First-principles data

Ta4B3Sn in P63/mmc, neutral Ta vacancy (3-fold site), 48-atom cell by GGA-PBEsol → density of states within about 0.4 eV of the Fermi energy 0.269 states/eV per atom
Au2 Ca1 Ge2 in I4/mmm, No. 139, Sb_Ge, 1 in 10 by HSE06 hybrid DFT → density of states within about 0.4 eV of the Fermi energy 0.246 states/eV per atom
As1 Ga3 N1 Sb1 in Cm, No. 8, neutral N_i, 36-atom cell by HSE06 hybrid DFT → density of states within about 0.4 eV of the Fermi energy 0.103 states/eV per atom
Ir1 Ru5 W2 in I4/mmm, No. 139, Cu_Ir, 1 in 4 by r2SCAN meta-GGA → density of states within about 0.4 eV of the Fermi energy 0.753 states/eV per atom
MnFePd3Ni3 in P4mm, Cu substituting for Mn, 1 in 4 by GGA-PBEsol → density of states within about 0.4 eV of the Fermi energy 0.824 states/eV per atom, near-E_F spin polarization -30.27 %, total spin moment m_s of the cell 33.88 μ_B, maximum local spin moment 3.677 μ_B
Al1 Au1 Ca1 Sr1 in Amm2, No. 38, neutral Al_Sr, 24-atom cell by DFT-LDA → density of states within about 0.4 eV of the Fermi energy 0.666 states/eV per atom
Pd1 Si2 Ti1 in P4/mmm, No. 123, Ga_Pd, 25% Ga by r2SCAN meta-GGA (remark: doubtful: this method may have relaxed the cell to another structure than the given one) → density of states within about 0.4 eV of the Fermi energy 0.441 states/eV per atom
Co4 Cu1 in I4/mmm, No. 139 by GGA-PBEsol → density of states within about 0.4 eV of the Fermi energy 1.117 states/eV per atom, near-E_F spin polarization -57.95 %, maximum local spin moment 1.612 μ_B
Mn1 V6 W1 in P4/mmm, No. 123 by r2SCAN meta-GGA → density of states within about 0.4 eV of the Fermi energy 1.188 states/eV per atom
Cu1 Ga4 Ni1 in Fmmm, No. 69, Au_Ni, 1 in 4 by MS2 → density of states within about 0.4 eV of the Fermi energy 0.400 states/eV per atom
Ta4AlC3 MAX phase by MS2 → density of states within about 0.4 eV of the Fermi energy 0.304 states/eV per atom
L12 FePd3 by HISS (remark: doubtful: the cells may be in different spin or electronic states, so their differences needn't come from the stated change) → density of states within about 0.4 eV of the Fermi energy 0.331 states/eV per atom, near-E_F spin polarization -42.47 %, maximum local spin moment 3.919 μ_B; vs measured: ordered moment = 3.1 μB (Cu3Au type, for Fe, atomically ordered, neutron diffraction)
Ba1 Cu1 Pt1 in P-6m2, No. 187, neutral B_i, 24-atom cell by r2SCAN+SOC → density of states within about 0.4 eV of the Fermi energy 0.409 states/eV per atom
Cu13Zn3 in P-6m2 by GGA-PBEsol → density of states within about 0.4 eV of the Fermi energy 0.285 states/eV per atom
Co1 Dy1 In5 in P4/mmm, No. 123, Sn_In (12-fold site), 1 in 20 by GGA-PBEsol → density of states within about 0.4 eV of the Fermi energy 1.015 states/eV per atom, near-E_F spin polarization -60.20 %, maximum local spin moment 4.637 μ_B
D022 TaPd3 in I4/mmm, Re substituting for Pd (site 2 of 2), 16.7% Re by r2SCAN-L → density of states within about 0.4 eV of the Fermi energy 0.805 states/eV per atom